First-principles data

| compound | symmetry | case | theory | result |
|---|---|---|---|---|
| orthorhombic ScPd5Ge2 | Immm | - | PET-OMat-S (machine-learned potential) | shear modulus (VRH average) 30.94 GPa; Hill-averaged Young's modulus 85.91 GPa; Poisson's ratio (Voigt–Reuss–Hill average) 0.388; longitudinal acoustic velocity (polycrystalline average) 4.363 km s⁻¹; isotropic aggregate V_S 1.865 km s⁻¹; Debye temperature from elastic constants 244.8 K |
| monoclinic Ag8SbP2 | C2/m | - | PET-OMat-S (machine-learned potential) | shear modulus (VRH average) 13.01 GPa; Hill-averaged Young's modulus 36.78 GPa; Poisson's ratio (Voigt–Reuss–Hill average) 0.414; longitudinal acoustic velocity (polycrystalline average) 3.279 km s⁻¹; isotropic aggregate V_S 1.257 km s⁻¹; Debye temperature from elastic constants 158.5 K |
| Gd3Al5O12 | Ia-3d | on the lattice of Gd3Ga5O12 | DFT (r2SCAN) | shear modulus (VRH average) 95.99 GPa; Hill-averaged Young's modulus 233.4 GPa; second-order elastic constant C11 256.9 GPa; second-order elastic constant C12 77.03 GPa; second-order elastic constant C44 100.3 GPa; largest single-site spin moment (m_max) 6.941 μB |
| tetragonal AgGaGeSe4 | I-4 | - | DFT (r2SCAN) | shear modulus (VRH average) 18.83 GPa; Hill-averaged Young's modulus 48.06 GPa; second-order elastic constant C11 51.54 GPa; second-order elastic constant C12 21.18 GPa; second-order elastic constant C13 31.64 GPa |
| orthorhombic Ti2BiSb3 | Fmm2 | - | PET-OMAD-S (machine-learned potential) | shear modulus (VRH average) 47.29 GPa; Hill-averaged Young's modulus 121.2 GPa; Poisson's ratio (Voigt–Reuss–Hill average) 0.281; longitudinal acoustic velocity (polycrystalline average) 4.260 km s⁻¹; isotropic aggregate V_S 2.350 km s⁻¹; Debye temperature from elastic constants 279.7 K |
| tetragonal Zn4SSe2Te | I-42m | - | PET-MAD-S 1.6 (machine-learned potential) | shear modulus (VRH average) 29.16 GPa; Hill-averaged Young's modulus 75.13 GPa; second-order elastic constant C11 83.88 GPa; second-order elastic constant C12 46.44 GPa; second-order elastic constant C13 46.89 GPa; second-order elastic constant C33 83.95 GPa |
| hexagonal Sc5Sb3S | P63/mcm | - | PET-OMAD-S (machine-learned potential) | shear modulus (VRH average) 51.24 GPa; Hill-averaged Young's modulus 126.7 GPa; second-order elastic constant C11 169.2 GPa; second-order elastic constant C12 52.54 GPa; second-order elastic constant C13 40.86 GPa; second-order elastic constant C33 124.8 GPa |
| tetragonal Sr2HFBr2 | P-4m2 | - | DFT (PBEsol) | shear modulus (VRH average) 23.11 GPa; Hill-averaged Young's modulus 58.57 GPa; second-order elastic constant C11 78.87 GPa; second-order elastic constant C12 25.44 GPa; second-order elastic constant C13 32.43 GPa |